First-principles data

amorphous InGaZnO4 (cooled at 270 K/ps), O atom (bonded to 2 Ga; 3.09 Å from the defect) at an O vacancy (charge +2; the missing O was bonded to 2 In and 1 Zn; nearest metals Zn at 2.0 Å, In at 2.0 Å, In at 2.6 Å, Ga at 3.1 Å and Ga at 3.2 Å) | LAK on r²SCAN geometries (remark: such values missed their lab check; a learned potential made the glass) | ¹⁷O NMR quadrupolar coupling parameter C_Q 4.49 MHz